Calculated properties

compound	symmetry	functional	mean distance from the Na site to its 4 nearest neighbours [Å]
Na2SrI4	C2/m	r²SCAN	3.156
Al2Na2SSe3	C2, no. 5	r²SCAN	2.871